Computed values

At the r²SCAN level, G-phase Ge7Ni16Ti6 shows a degree of current spin polarization (negative when minority-spin dominated) of 0.00 %, a lowest plasma frequency ω_p along any direction of 1.99 eV, a maximum plasma frequency over all directions of 1.99 eV, a resistivity–mean free path product of 24.5 10⁻¹⁶ Ω m², a ρ_0λ along the optimal transport axis of 24.5 10⁻¹⁶ Ω m² and a ρ_0λ along the worst transport axis of 24.5 10⁻¹⁶ Ω m².